| Crystal | Space group | Functional | Mean ε2 over 800–2500 nm (interband only, no Drude term) |
|---|---|---|---|
| CoLa2 | Pnma | r2SCAN | 30 |
| Al4Ir5Zr | P4/mmm | r2SCAN | 14 |
| Ca4Pd3 | R-3m | r2SCAN | 38 |
| La2CuGeN | P21/m | r2SCAN | 14 |
| Pd3RhGe4 | Pm | r2SCAN | 24 |
| In2Pd5Ba | Immm | r2SCAN | 30 |
| NiZr5Sb3 | P63/mcm | r2SCAN | 34 |
| CuPtPd2 | Cmmm | r2SCAN | 41 |
| MgCoP | P4/nmm | r2SCAN | 23 |
| InSr2N | Cmcm | r2SCAN+rVV10 | 14 |
| AmPt | Cmcm | r2SCAN | 27 |
| Sc8GeP3Te4 | R-3m | r2SCAN | 4.2 |